Calculated properties

[HISS] monoclinic HfO2, C_O–Si_Hf, on the O site with 3 Hf neighbours at a mean 2.08 Å, net spin 1 μB at charge +3 and 0 μB at charge +2 (remark: it has rearranged away from the named sites): ΔQ (+3/+2) = 2.80 amu^½ Å, largest single-atom relaxation between charge states +3 and +2 = 0.25 Å